compound  symmetry  method  result
SnSiC2  Pmm2  rev-vdW-DF2  volume 15.4 Å³ per atom
XeF4  I4/m  PET-OMAD-S+D3(BJ) (machine-learned potential)  lowest optical phonon at the zone centre (negative if imaginary) 114.8 cm⁻¹
tetragonal lanthanum chromium cobalt phosphide La2CrCo3P4  P-4m2, tetragonal  DFT (PBEsol)  net moment 0.23 μB per atom
rhombohedral Hf4C3O  R-3m, rhombohedral  SevenNet-0 (machine-learned potential)  volume 12.4 Å³ per atom